Pb2H3I [P-3m1]
functional: r2SCAN
reflectance at 589 nm: 37.72 %
refractive index at 589 nm: 4.077
extinction coefficient at 589 nm: 0.639
refractive index at 193 nm: 1.078
extinction coefficient at 193 nm: 1.847

PdIn [Pm-3m], +1.2% biaxial strain in the (110) plane
functional: r2SCAN
reflectance at 589 nm: 45.66 %
refractive index at 589 nm: 1.795
extinction coefficient at 589 nm: 2.324
refractive index at 193 nm: 1.581
extinction coefficient at 193 nm: 2.202

Au3Cu3Pt2 [P2/m], P2/m site ordering, fraction of unlike pairs = 67%
functional: r2SCAN
reflectance at 589 nm: 67.08 %
refractive index at 589 nm: 1.818
extinction coefficient at 589 nm: 3.762
extinction coefficient at 193 nm: 1.551

PtBaK2O4 [I-4m2], under biaxial strain of -1% in the (001) plane
functional: PBEsol
reflectance at 589 nm: 17.21 %
refractive index at 589 nm: 1.409
extinction coefficient at 589 nm: 1.002
refractive index at 193 nm: 2.291
extinction coefficient at 193 nm: 1.000

ordered SnW0.5Mo0.5S4 [P3m1]
functional: r²SCAN+rVV10
reflectance at 589 nm: 36.82 %
refractive index at 589 nm: 3.933
extinction coefficient at 589 nm: 0.751
refractive index at 193 nm: 2.336
extinction coefficient at 193 nm: 2.446

NiIr8 [I4/mmm], +2% biaxial strain parallel to (110), zero out-of-plane strain
functional: PBEsol
reflectance at 589 nm: 76.52 %
refractive index at 589 nm: 2.688
extinction coefficient at 589 nm: 5.675
refractive index at 193 nm: 0.943
extinction coefficient at 193 nm: 1.841

Zn3Pb3S2Te4 [P4mm]
functional: vdW-DF2
reflectance at 589 nm: 48.82 %
refractive index at 589 nm: 4.428
extinction coefficient at 589 nm: 2.268
refractive index at 193 nm: 1.069
extinction coefficient at 193 nm: 1.715

PdCoSi [P4/nmm]
functional: LDA
reflectance at 589 nm: 47.45 %
refractive index at 589 nm: 3.801
extinction coefficient at 589 nm: 2.426
refractive index at 193 nm: 1.606
extinction coefficient at 193 nm: 1.858

In2Ba3O6 [I4/mmm]
functional: SCAN0
remark: doubtful
reflectance at 589 nm: 10.30 %

Ni2RhCr [F222]
functional: PBEsol
remark: doubtful: it relaxed to a cell whose proportions differ from the given one's by over 8%
reflectance at 589 nm: 74.96 %
refractive index at 589 nm: 3.591
extinction coefficient at 589 nm: 6.024
refractive index at 193 nm: 0.882
extinction coefficient at 193 nm: 2.046

AgPd2CoMg4 [R-3m]
functional: r2SCAN
remark: not the ground state
reflectance at 589 nm: 74.06 %
refractive index at 589 nm: 1.199
extinction coefficient at 589 nm: 3.696
refractive index at 193 nm: 0.924
extinction coefficient at 193 nm: 1.403

ZnSnSi2O6 [R3], with the lattice vectors of SnZnGe2O6
functional: HSE06+BSE
reflectance at 589 nm: 11.86 %
refractive index at 589 nm: 2.050

SiS2 [Pa-3]
functional: r²SCAN+D3(BJ)
reflectance at 589 nm: 42.74 %
refractive index at 589 nm: 4.390
extinction coefficient at 589 nm: 1.270
refractive index at 193 nm: 2.549
extinction coefficient at 193 nm: 2.732

Pd7Ta [C2/m]
functional: r2SCAN
reflectance at 589 nm: 64.27 %
refractive index at 589 nm: 3.533
refractive index at 193 nm: 0.958
extinction coefficient at 193 nm: 1.899

Ge3TeSSe4 [P3m1]
functional: r2SCAN
reflectance at 589 nm: 30.33 %
refractive index at 589 nm: 2.979
extinction coefficient at 589 nm: 1.128
refractive index at 193 nm: 1.690
extinction coefficient at 193 nm: 2.853

MoZr4N4 [I4/m]
functional: PBEsol
reflectance at 589 nm: 54.47 %
refractive index at 589 nm: 3.083
extinction coefficient at 589 nm: 3.227
refractive index at 193 nm: 2.311
extinction coefficient at 193 nm: 1.823

AlB2N2As [P3m1]
functional: PBEsol
reflectance at 589 nm: 22.01 %
refractive index at 589 nm: 2.764
extinction coefficient at 589 nm: 0.100
refractive index at 193 nm: 3.237
extinction coefficient at 193 nm: 1.647

SnFe4Ti3 [P4/mmm]
functional: mBEEF
reflectance at 589 nm: 56.19 %
refractive index at 589 nm: 5.262
extinction coefficient at 589 nm: 2.972
refractive index at 193 nm: 1.299
extinction coefficient at 193 nm: 2.344

TlMg5Ag4 [P4/mmm], +4.5% biaxial strain parallel to (001), zero out-of-plane strain
functional: r2SCAN
reflectance at 589 nm: 81.36 %
refractive index at 589 nm: 1.115
extinction coefficient at 589 nm: 4.411
refractive index at 193 nm: 0.519
extinction coefficient at 193 nm: 1.314

NbTi2Si3C6 [P3m1]
functional: MGGAC
reflectance at 589 nm: 33.44 %
refractive index at 589 nm: 3.624
extinction coefficient at 589 nm: 0.631
refractive index at 193 nm: 1.753
extinction coefficient at 193 nm: 1.905

Cd2La3YO8 [Amm2], on the lattice of Mg2La3YO8
functional: PBEsol
reflectance at 589 nm: 16.87 %
refractive index at 589 nm: 2.394
extinction coefficient at 589 nm: 0.017
refractive index at 193 nm: 2.484
extinction coefficient at 193 nm: 1.253

Al2MgGeO6 [P-3m1], with the lattice vectors of MgAl2SnO6
functional: r²SCAN+D3(BJ)
reflectance at 589 nm: 7.706 %
refractive index at 589 nm: 1.764
extinction coefficient at 589 nm: 0.071
refractive index at 193 nm: 1.905
extinction coefficient at 193 nm: 0.246

TaW5Mo4 [P4/mmm], +1.5% biaxial strain in the (001) plane
functional: rSCAN
reflectance at 589 nm: 58.19 %
refractive index at 589 nm: 3.748
extinction coefficient at 589 nm: 3.648
refractive index at 193 nm: 1.137
extinction coefficient at 193 nm: 3.256

Cu5Au4Co [P3m1]
functional: PBEsol
reflectance at 589 nm: 69.05 %
extinction coefficient at 589 nm: 3.696
extinction coefficient at 193 nm: 1.471